W$_2$SSe$_3$ (Pmn2$_1$, no. 31) by r²SCAN+D3(BJ) → volume 19.9 Å³ per atom
In$_2$GaAlS$_6$ (P$\bar{6}$m2, no. 187) by HSE06@PBE → calculated smallest direct gap 1.314 eV
Li2NbBiO6 (R3) by GLLB-SC → calculated smallest direct gap 3.465 eV
Ca$_8$ZnSnO$_{10}$ (R$\bar{3}$m, no. 166) by PBE → energy of formation -2.57 eV per atom
AsSI (Pnma), -1% biaxial strain in the (001) plane by PET-OMat-S+D3(BJ) (machine-learned potential) → volume 26.3 Å³ per atom
KLaZr$_2$O$_6$ (I$\bar{4}$2m, no. 121), at 3 GPa by MACE-MPA-0 (machine-learned potential) → volume 14.0 Å³ per atom
CdSnBr6, sheet by HSE06 → electron affinity 5.03 eV
Ti$_2$Ni$_2$GeSi$_3$ (Pm, no. 6), +2% biaxial strain in the (001) plane by PET-OMat-S (machine-learned potential) → volume 14.4 Å³ per atom